When tetragonal MgLaAuGe2 (I-4m2, #119) is calculated with DFT (PBEsol), the elastic constant C33 is 113.9 GPa, the elastic constant C44 is 20.37 GPa, the Drude plasma energy (mean over directions) is 4.098 eV, the Drude plasma energy (in the basal plane) is 3.305 eV, the resistivity times mean free path, ρλ (mean over directions) is 14.69 10⁻¹⁶ Ω m² and the resistivity times mean free path, ρλ (in the basal plane) is 23.64 10⁻¹⁶ Ω m².

When tetragonal Li2InAlSe4 (I-4, #82) is calculated with DFT (PBEsol), the elastic constant C33 is 49.85 GPa, the elastic constant C44 is 22.88 GPa, the highest zone-centre vibration of the computed cell is 361.1 cm⁻¹, the Poisson's ratio (Hill average) is 0.317, the longitudinal speed of sound in a polycrystal is 3.734 km/s and the transverse speed of sound in a polycrystal is 1.933 km/s.

When InAl2As3 (I-4m2) is calculated with r2SCAN meta-GGA, the elastic constant C33 is 103.4 GPa, the elastic constant C44 is 50.06 GPa, the Poisson's ratio (Hill average) is 0.266, the Vickers hardness (empirical estimate) is 5.861 GPa, the longitudinal speed of sound in a polycrystal is 5.241 km/s and the transverse speed of sound in a polycrystal is 2.960 km/s.

We ran r2SCAN meta-GGA on Zr3C2N (P-3m1) and found that its elastic constant C33 is 472.7 GPa, its elastic constant C44 is 183.5 GPa, its Poisson's ratio (Hill average) is 0.198, its longitudinal speed of sound in a polycrystal is 8.448 km/s, its transverse speed of sound in a polycrystal is 5.186 km/s and its elastic Debye temperature is 729.2 K.

We ran DFT (PBEsol) on rhombohedral Sc2LaAl9 (R-3m, #166) and found that its elastic constant C33 is 161.1 GPa, its elastic constant C44 is 45.02 GPa, its Poisson's ratio (Hill average) is 0.260, its longitudinal speed of sound in a polycrystal is 6.483 km/s, its transverse speed of sound in a polycrystal is 3.693 km/s and its elastic Debye temperature is 461.1 K.

We ran DFT (PBEsol) on tetragonal Nb2MoZn (P4/mmm, #123) and found that its elastic constant C33 is 244.0 GPa, its elastic constant C44 is 80.98 GPa, its Poisson's ratio (Hill average) is 0.317, its longitudinal speed of sound in a polycrystal is 5.723 km/s, its transverse speed of sound in a polycrystal is 2.960 km/s and its elastic Debye temperature is 391.3 K.

When trigonal Ti3Al3Si2C4 (P-3m1, #164) is calculated with HSE06 hybrid DFT, the elastic constant C33 is 342.2 GPa, the elastic constant C44 is 19.59 GPa and the Poisson's ratio (Hill average) is 0.344.

When hexagonal Zr3RhPd2Al3 (P-62m, #189) is calculated with DFT (PBEsol), the elastic constant C33 is 162.2 GPa, the elastic constant C44 is 76.34 GPa, the Poisson's ratio (Hill average) is 0.352, the longitudinal speed of sound in a polycrystal is 5.495 km/s, the transverse speed of sound in a polycrystal is 2.625 km/s and the elastic Debye temperature is 340.5 K.

When Ta3Mo2 (R-3m) is calculated with DFT (PBEsol), the elastic constant C33 is 317.6 GPa, the elastic constant C44 is 109.8 GPa, the Drude plasma energy (mean over directions) is 6.069 eV, the Drude plasma energy (along c) is 5.673 eV, the resistivity times mean free path, ρλ (mean over directions) is 8.585 10⁻¹⁶ Ω m² and the resistivity times mean free path, ρλ (in the basal plane) is 7.841 10⁻¹⁶ Ω m².

We ran HSE06 hybrid DFT on ScTi5 (P-62m) and found that its elastic constant C33 is 179.6 GPa, its elastic constant C44 is 68.53 GPa, its Poisson's ratio (Hill average) is 0.258, its longitudinal speed of sound in a polycrystal is 6.715 km/s, its transverse speed of sound in a polycrystal is 3.837 km/s and its elastic Debye temperature is 482.6 K.

We ran AM05 on trigonal Al3Co2 (P-3m1, #164) and found that its elastic constant C33 is 314.9 GPa, its elastic constant C44 is 83.30 GPa, its Poisson's ratio (Hill average) is 0.258, its longitudinal speed of sound in a polycrystal is 7.291 km/s, its transverse speed of sound in a polycrystal is 4.163 km/s and its elastic Debye temperature is 580.2 K.

We ran HSE06 hybrid DFT on tetragonal SrPdZnAl2 (I4mm, #107) and found that its elastic constant C33 is 98.21 GPa, its elastic constant C44 is 37.36 GPa, its Poisson's ratio (Hill average) is 0.293, its longitudinal speed of sound in a polycrystal is 4.570 km/s, its transverse speed of sound in a polycrystal is 2.473 km/s and its elastic Debye temperature is 299.1 K.

We ran DFT-LDA on trigonal HfRuI6 (P-31m, #162) and found that its elastic constant C33 is 50.04 GPa, its elastic constant C44 is 9.74 GPa and its Poisson's ratio (Hill average) is 0.233.

When TlInBr3 (R3) is calculated with r2SCAN meta-GGA, the elastic constant C33 is 13.18 GPa, the elastic constant C44 is 7.13 GPa, the highest zone-centre vibration of the computed cell is 156.7 cm⁻¹, the Poisson's ratio (Hill average) is 0.385, the longitudinal speed of sound in a polycrystal is 1.998 km/s and the transverse speed of sound in a polycrystal is 0.863 km/s.

When trigonal Ti2MoC2Si (P3m1, #156) is calculated with DFT (PBEsol), the elastic constant C33 is 387.0 GPa, the elastic constant C44 is 172.1 GPa, the Poisson's ratio (Hill average) is 0.248, the longitudinal speed of sound in a polycrystal is 8.298 km/s, the transverse speed of sound in a polycrystal is 4.805 km/s and the elastic Debye temperature is 699.4 K.

When tetragonal Nb3NiMo4 (P4/mmm, #123) is calculated with DFT (PBEsol), the elastic constant C33 is 385.8 GPa, the elastic constant C44 is 66.27 GPa, the Poisson's ratio (Hill average) is 0.340, the longitudinal speed of sound in a polycrystal is 5.996 km/s, the transverse speed of sound in a polycrystal is 2.956 km/s and the elastic Debye temperature is 396.4 K.

When tetragonal K2LiNbO4 (I-4, #82) is calculated with DFT (PBEsol), the elastic constant C33 is 32.71 GPa, the elastic constant C44 is 17.86 GPa, the Poisson's ratio (Hill average) is 0.343, the longitudinal speed of sound in a polycrystal is 4.234 km/s, the transverse speed of sound in a polycrystal is 2.068 km/s and the elastic Debye temperature is 273.6 K.

We ran DFT (PBEsol) on tetragonal MgZnSi2P4 (I-4, #82) and found that its elastic constant C33 is 113.2 GPa, its elastic constant C44 is 56.17 GPa, its Poisson's ratio (Hill average) is 0.287, its longitudinal speed of sound in a polycrystal is 7.007 km/s, its transverse speed of sound in a polycrystal is 3.832 km/s and its elastic Debye temperature is 470.8 K.

We ran r2SCAN meta-GGA on trigonal Mg2YAs2 (P-3m1, #164) and found that its elastic constant C33 is 117.4 GPa, its elastic constant C44 is 55.83 GPa, its Poisson's ratio (Hill average) is 0.248, its longitudinal speed of sound in a polycrystal is 5.447 km/s, its transverse speed of sound in a polycrystal is 3.151 km/s and its elastic Debye temperature is 370.5 K.

When tetragonal RhPt4Au4 (I4/mmm, #139) is calculated with DFT (PBEsol), the elastic constant C33 is 278.8 GPa, the elastic constant C44 is 70.95 GPa, the highest zone-centre vibration of the computed cell is 181.5 cm⁻¹, the energy of mixing from Pt5Au4 and Rh5Au4 in the I4/mmm structure is 1.998 meV/atom, the Poisson's ratio (Hill average) is 0.393 and the longitudinal speed of sound in a polycrystal is 3.923 km/s.

When La6InAgZn4 (I4/mmm) is calculated with DFT (PBEsol), the elastic constant C33 is 67.45 GPa, the elastic constant C44 is 33.45 GPa, the Poisson's ratio (Hill average) is 0.318, the longitudinal speed of sound in a polycrystal is 3.435 km/s, the transverse speed of sound in a polycrystal is 1.776 km/s and the elastic Debye temperature is 199.6 K.

We ran HSE06 hybrid DFT on VW2N3 (R32) and found that its elastic constant C33 is 859.2 GPa, its elastic constant C44 is 199.3 GPa, its Poisson's ratio (Hill average) is 0.260, its longitudinal speed of sound in a polycrystal is 7.341 km/s, its transverse speed of sound in a polycrystal is 4.180 km/s and its elastic Debye temperature is 653.5 K.

We ran DFT (PBEsol) on hexagonal MoRhP (P-62m, #189) and found that its elastic constant C33 is 411.0 GPa, its elastic constant C44 is 146.7 GPa, its Poisson's ratio (Hill average) is 0.301, its longitudinal speed of sound in a polycrystal is 6.759 km/s, its transverse speed of sound in a polycrystal is 3.606 km/s and its elastic Debye temperature is 505.2 K.

We ran DFT (PBEsol) on rhombohedral Zr2Ir3Cd2 (R-3m, #166) and found that its elastic constant C33 is 232.1 GPa, its elastic constant C44 is 27.53 GPa, its Poisson's ratio (Hill average) is 0.368, its longitudinal speed of sound in a polycrystal is 4.101 km/s, its transverse speed of sound in a polycrystal is 1.872 km/s and its elastic Debye temperature is 237.7 K.